Calculated properties

compound  space group  system  functional  remark  a_iso(¹¹B) [MHz]  b(¹¹B) (A∥ = a + 2b) [MHz]  nuclear quadrupole coupling constant of ¹¹B [MHz]  local spin population from Voronoi analysis [electrons]
BN  F-43m  Mn on B's site, charge +1, spin 1/2, about D2d symmetry, nucleus: B with 4 N at 1.55 to 1.57 Å, 4.44 Å from the atom with the most spin, mean of 4 alike  PBEsol on HSE06 geometries  not a gapped ground state in this method  0.28  0.28  -0.16  0.000